Calculated properties

Within PET-OMat-S+D3(BJ) (machine-learned potential), the point defect Mn$_{In}$ (next to 1 In and 3 S) in trigonal In$_{2}$Ga$_{2}$SSe$_{3}$ (P3m1, no. 156) (1-in-8 replacement) is found to have an energy of substitution of 0.60 eV. Within DFT-PBEsol, Fe substituting for Cr in EuCr2As2 (Immm) (1 in 16) is found to have an energy of substitution of -0.08 eV.